DFT results

HSE06@PBE predicts that a freestanding sheet of aluminum nitride AlN has a calculated minimum vertical band gap of 4.939 eV. DFT (PBE) predicts that a freestanding sheet of Ge3S5Se (in the unit cell of Sn3S5Se) has a calculated minimum vertical band gap of 0.604 eV. HSE06 hybrid DFT gives zinc blende SiGe a calculated minimum vertical band gap of 2.179 eV. DFT (PBEsol) predicts that a sheet of SbInSe2Te (remark: doubtful: the gap is so narrow that the bands may be crossed or inverted) has a calculated minimum vertical band gap of 0.101 eV. DFT-LDA predicts that Mg2GeSiN4 [Pc] ([100], [010] shear strain component = +3%) has a calculated minimum vertical band gap of 3.805 eV. AM05 gives SnGeO4 [Cmmm] (+1.5% uniaxial strain along [100]) a calculated minimum vertical band gap of 0.235 eV. HSE06@PBE predicts that a freestanding sheet of thallium gallium sulfide TlGaS2 (in the unit cell of TlGaSe2) has a calculated minimum vertical band gap of 1.614 eV. r2SCANh predicts that ZnTe [P63mc] (-1% uniaxial strain along [0001]) has a calculated minimum vertical band gap of 2.563 eV. In experiments on unstrained ZnTe (cubic, F-43m), the band gap is 2.26 eV (300 K). r2SCAN meta-GGA predicts that the hafnium zirconium oxide HfZrO4 [R-3m] has a calculated minimum vertical band gap of 4.093 eV. LDA (VWN) predicts that YIn2N3 [C2/c] (-4.5% biaxial strain in the (001) plane, other dimensions held) has a calculated minimum vertical band gap of 1.552 eV. HSE06@PBE predicts that a freestanding sheet of Sb2Se3 has a calculated minimum vertical band gap of 1.306 eV. GW (G0W0@PBE) gives wurtzite GaN [P63mc] a calculated minimum vertical band gap of 3.119 eV. Experimentally, GaN (P63mc) has a band gap of 3.4 eV (2H).